amorphous gallium zinc oxide with an atomic Ga:Zn ratio of 1:2, O atom (bonded to 4 Zn; 2.87 Å from the defect) at an O vacancy (charge 0; the missing O was bonded to 4 Zn; nearest metals Zn at 1.4 Å, Zn at 1.4 Å, Zn at 1.7 Å, Zn at 3.1 Å and Zn at 3.4 Å) by DFT-r2SCAN (remark: such values missed their lab check; a learned potential made the glass) => ¹⁷O quadrupole coupling constant (C_Q) 1.97 MHz, quadrupole asymmetry parameter η 0.40
oxygen vacancy (V_O) in amorphous indium tin zinc oxide with In:Sn:Zn = 4:1:1, averaged over sites, Fermi level at E_C, chemical potential from ½O2 by DFT-HSE06 (remark: a learned potential made the glass; not checked against measurements; some of its traps are shallow in r2SCAN, and may ionise in a larger cell; at some sites another trap is over 1 eV lower) => formation energy at charge 0 3.21 eV
theta-aluminium oxide, Mg(Al)–H(i), charge 0, C1 symmetry, local vibrational mode: the 2nd highest of 2, a bend or wag of H across its bond to O by DFT-r2SCAN => harmonic frequency ω 1236 cm-1, harmonic vibrational frequency with ¹⁸O substituted for ¹⁶O at an O site 0.99 Å from the defect H atom 1234 cm-1
Si(100)-(2×1), with one H on each dimer atom, etch step (*Si)2(*SiH)SiH + H(g) → (*Si)2SiH2 + *SiH• (H• breaking the Si-Si dimer bond; biaxially strained by +2%), 1.23 nm² cell by r2SCAN+rVV10 (remark: not checked against measurements) => ΔE (separated reactants → product) -1.35 eV
the aqueous cleavage of the Hf-O bond of Hf(OH)F2-OHf(OH)3 (a cluster model of HfO2) by HF with H3O⁺, 3 further explicit waters, etchant at 1 mol/L, its parts already together, a path on which the metal first binds the new group by LC-ωPBE-D3(BJ)/SMD//B3LYP-D4 (remark: this method missed its lab check; the metal has fewer neighbors than in many solids, so may react far more easily than its film; the metal may hold too few waters; ωB97M-V's barriers on metals are below measured ones; forms with a further bridge, which can be much lower, were left out) => Gibbs free energy barrier at 25 °C (largest rise from the reactants or any preceding minimum) 61.5 kJ mol⁻¹, log10 of the pseudo-first-order Eyring rate constant per bond in s⁻¹ at 25 °C and 1 mol/L preassociated etchant 2.0
gallium(III) nitride, As(N)–B(Ga), charge +2, C1 symmetry, local vibrational mode: the 6th highest of 8, in a phonon gap by DFT-r2SCAN => squared amplitude of the normalised mass-weighted eigenvector on one N atom at a distance of 1.55 Å from the defect B 0.37, fractional contribution of the defect's boron atom to the kinetic energy of the mode 0.19, squared amplitude of the normalised mass-weighted eigenvector on one N atom at a distance of 1.53 Å from the defect B 0.19, squared amplitude of the normalised mass-weighted eigenvector on one N atom at a distance of 1.54 Å from the defect B 0.07
otherwise uncovered germanium (001) surface with 2×1 periodicity, reaction SnH2* → Sn* + H2(g) (elimination from an adsorbed fragment; the group's H leaves with one of its own H atoms) bridging the two atoms of one dimer (Ge and Ge), periodic surface cell, 2.56 nm² by transition-state theory on HSE06-D3(BJ)//r2SCAN+rVV10 (remark: not checked against measurements; the surface rearranged as it relaxed) => decadic logarithm of the kinetic constant in 1/s from the starting configuration of the reaction path at 300 °C 5.3, decadic logarithm of the kinetic constant in 1/s from the starting configuration of the reaction path at 400 °C 6.5, decadic logarithm of the kinetic constant in 1/s from the starting configuration of the reaction path at 500 °C 7.3
N at the O site near the GaN(0001) interface with Al2O3 on top, 2.7 Å into the amorphous Al2O3 from interface 1, the Ga face, (0001), of GaN against Al2O3, at a site bonded to 3 Al, Fermi level at the VBM of GaN, against N2 molecules and O2 molecules by HISS (remark: one site in one model; includes a wider rearrangement of the stack; not converged with the cell's size; not checked against measurements) => formation energy of the defect with charge q = +1 4.52 eV
*CH3CH2OH → *CH2CH2OH + *H on (CH3)3CN*-precovered Mo(110), 2.9 (CH3)3CN* nm⁻², cell cross-section 1.75 nm^2 by optB88-vdW//rev-vdW-DF2 (remark: the same calculation in rev-vdW-DF2 missed its lab check on clean surfaces' barriers; the clean surface's cell may differ in width) => ΔE_TS relative to the clean surface (gas-phase reference for both) 0.61 eV
hafnium dioxide [Pca21], Sr(Hf) center, net spin moment: 2 μB for charge +2, 1 μB for charge +1, metastable defect configuration for charge +1 by DD-r2SCAN (remark: the same atoms are lower as another defect) => ΔQ (+2/+1) 3.35 amu^½ Å, max. atomic displacement, +2/+1 0.20 Å
α-quartz SiO2 [P3221], Al on Si's site next to Zr on Si's site, net spin 2 μB at charge +1 and 1 μB at charge 0, in a metastable form at charge 0 by DFT-HSE06 (remark: it has rearranged away from the named sites; the same atoms are lower as another defect; one vibration describes it poorly; such values missed their lab check) => ħΩ (charge +1, +1/0 configuration coordinate) 31 meV, HR factor, q = 0, starting at the q = +1 geometry 78, ħΩ (charge 0, +1/0 configuration coordinate) 33 meV, emission FWHM at 0 K for electron capture in charge state +1 0.50 eV
bixbyite indium sesquioxide, C(O)–Ti(In), charge +1, on the In site with 6 O at 2.13 to 2.23 Å, atom: Ti with 1 C at 1.94 Å and 5 O at 2.00 to 2.10 Å, part of the defect by DFT-r2SCAN => ground-state Bader charge of Ti 2.07 e
TaN [P-6m2], La migration by the vacancy mechanism, on Ta's site, paired with a vacancy of Ta, rich limits set by the pure elements or spontaneous vacancies, ignoring other compounds by RPBE on r2SCAN geometries (remark: the same calculation in r2SCAN missed its lab check; may not be converged with the cell's size; a structure wasn't relaxed in its final electronic state; diffusion in real samples may be far faster) => Q with thermal equilibrium vacancies (Ta-rich limit) 5.27 eV, Q with thermal equilibrium vacancies (N-rich limit) 3.38 eV
Si_2Ge≡Ge• dangling bond with added F, near the SiO2/relaxed Si0.5Ge0.5(001) interface, at a depth of 0.5 Å in the Si0.5Ge0.5 from interface 2 by HISS (remark: one site in one model; the site was built around H, so may be tight; a lower structure may be missing; not checked against measurements) => binding energy E_b referenced to an isolated F atom, positive for a bound state, with the defect charge unchanged at 0 4.89 eV, binding energy of F in the p-type limit (E_F at the Si0.5Ge0.5 VBM, free-atom reference, positive if bound) 4.89 eV, energy gain on capture of a neutral F atom from vacuum (Fermi level at the centre of the Si0.5Ge0.5 gap, positive if exothermic) 4.74 eV, binding energy relative to an isolated F atom with the Fermi level at the conduction band minimum of Si0.5Ge0.5 (positive = bound) 4.15 eV
clean Pt(111) single-crystal surface, ordered monolayer of the carboxylic acid C12H25NO2 (R-COOH → RCOO* + ½ H2, R = 11-aminoundecyl), grafting density 4.28 molecules/nm², 2 per simulation cell by rev-vdW-DF2 (remark: this kind of calculation missed its lab check; such tilts were far too large) => average angle between the molecular tails and the surface normal 43 °
the reaction Co(iPr-dad)2* → Co(CH3CH(CH3)NCHCNCH(CH3)CH3)(iPr-dad)* + H* on Co/Si-terminated CoSi(100) precovered with 0.6 iPr-dad per nm², 1.56 nm² cell, iPr-dad: 1,4-diisopropyl-1,4-diazabutadiene by harmonic transition-state theory on rev-vdW-DF2 (remark: this method missed its lab check on clean surfaces' barriers; may be too fast, as any rise to the separated fragments isn't counted) => base-10 logarithm of the forward reaction rate constant in s⁻¹ at 200 °C 8.6, base-10 logarithm of the forward reaction rate constant in s⁻¹ at 300 °C 9.4, base-10 logarithm of the forward reaction rate constant in s⁻¹ at 400 °C 10.0
TiI4* → TiI3* + I* on Al-terminated Al3Ti(110) with 17.1 Al/nm² preadsorbed, cell cross-section 1.4 nm^2 by rev-vdW-DF2 (remark: this method missed its lab check on clean surfaces' barriers; an adsorbed state may be short-lived; it may split as it lands; the saddle has no imaginary mode on a rigid slab) => E_a from the adsorbed reactant 0.02 eV
ordered GeSe0.25S0.75 [P-1], Sc(Ge) center, ordered alloy, Wyckoff position 2i, coordinated by 3 S at an average distance of 2.44 Å by DFT-HSE06 (remark: a further charge may be stable; this method missed its lab check) => highest stable charge state 1 e, lowest thermodynamically stable charge state 0.00 e
β-Si3N4(0001) (OH: 6.0 nm⁻², NH: 6.0 nm⁻²), band of the N-H stretch of weakly hydrogen-bonded NH bonded to two Si (one mode per cell) at the reacting site after the step O-H* + HfCl4 → O-HfCl3* + HCl, supercell cross-section 1.5 nm² by HSE06-D3(BJ) (remark: such values missed their lab check in r2SCAN+rVV10; the product may have lower forms) => harmonic frequency ω 3538 cm-1
aqueous cleavage of the Ge-O bond of Ge(GeH3)3-OGeH3 (a cluster model of germanium's native oxide) by acid hydrolysis with H3O⁺, microsolvated by 3 extra waters, 1 mol/L etchant, associative route by ωB97M-V/SMD//B3LYP-D4 (remark: this method missed its lab check; the change with temperature is unreliable; rough, as its top isn't a saddle) => Gibbs free energy barrier at 80 °C (largest rise from the reactants or any preceding minimum) 39.6 kJ mol⁻¹, base-10 logarithm of the per-bond Eyring rate in s⁻¹ at 80 °C and an etchant concentration of 1 mol L⁻¹ 7.0, Gibbs free energy barrier at 160 °C (largest rise from the reactants or any preceding minimum) 54.1 kJ mol⁻¹, base-10 logarithm of the per-bond Eyring rate in s⁻¹ at 160 °C and an etchant concentration of 1 mol L⁻¹ 6.4
amorphous oxide with a metal composition of In:Ga:Zn = 2:1:2, In atom (bonded to 6 O; 3.83 Å from the defect) at two interstitial H from a split H2 (charge 0; as one H on metal and a hydroxyl; the metals nearest to either H are In at 1.9 Å, Zn at 2.4 Å, Zn at 2.4 Å, Zn at 2.5 Å and Zn at 2.5 Å) by DFT-r2SCAN (remark: not checked against measurements; a learned potential made the glass; with the core hole its sign may differ) => initial-state In 1s binding energy relative to the average for indium in the defect-free film -0.48 eV, In 1s binding energy shift without final-state effects, relative to the same atom in the absence of the defect 0.03 eV
amorphous indium gallium oxide with an atomic In:Ga ratio of 1:5, 12 In atoms, no defects, quench #5 by r2SCAN with semicore states (remark: such values missed their lab check, which had only other elements; a learned potential made the glass) => average absolute nuclear quadrupole coupling constant C_Q of ¹¹⁵In across all sites 260 MHz, mean absolute ¹¹⁵In C_Q of the 5 InO5 sites 241 MHz, mean absolute ¹¹⁵In C_Q of the 7 InO6 sites 275 MHz
the gas-phase protolysis InCl3 + CH3C(O)OH → In(CH3C(O)O)Cl2 + HCl by r2SCAN-D4//ωB97X-D3(BJ) => enthalpy of reaction at 298 K -12.2 kJ mol⁻¹
amorphous Ni50Zr50 with one Ni atom replaced by Mg, arithmetic mean over sites by RPBE on r2SCAN geometries (remark: not checked against measurements; a learned potential made the glass; only 1 site gave a value; sites were chosen for an easy hop of the host's atom) => binding energy with an adjacent nickel vacancy, positive when binding is favorable 0.19 eV, vacancy-mediated migration barrier into an adjacent Ni vacancy 0.24 eV